{"compound": "Cu", "space_group": "Fm-3m", "system": "Mo-H pair (Mo on Cu's site and interstitial H), 108-site supercell, 1.80 Å apart, sharing 3 host neighbours, H beside 3 Cu", "method": "RPBE on rescaled r²SCAN geometries", "remark": "not checked against measurements", "E_b (positive if bound) [eV]": 0.130}
{"compound": "one Au atom on free-standing monolayer 1H-WSe2 with a vacancy of one W and all its six Se neighbours", "method": "r²SCAN+rVV10", "remark": "this method missed its lab check; the empty opening is metastable", "binding energy at the most stable site, relative to the free atom (positive = bound) [eV]": 5.53, "energy relative to bulk Au at its deepest site [eV]": -1.71, "energy of the lowest-energy site referenced to the adatom on the pristine sheet [eV]": -4.58}
{"compound": "single Mo atom on freestanding InSe monolayer with one Se vacancy in the top Se layer", "method": "rev-vdW-DF2 on r²SCAN+rVV10 geometries", "remark": "the same calculation in r2SCAN+rVV10 missed its lab check", "binding energy at the most stable site, relative to the free atom (positive = bound) [eV]": 4.84, "energy of the lowest-energy site referenced to the adatom on the pristine sheet [eV]": -3.57}
{"compound": "one Ca atom on free-standing nanoporous graphene with a pore made by removing one carbon hexagon, its 6 rim atoms replaced by O", "method": "r²SCAN+rVV10", "remark": "this method missed its lab check", "binding energy at the most stable site, relative to the free atom (positive = bound) [eV]": 2.17, "energy relative to bulk Ca at its deepest site [eV]": 0.07, "energy of the lowest-energy site referenced to the adatom on the pristine sheet [eV]": -0.98}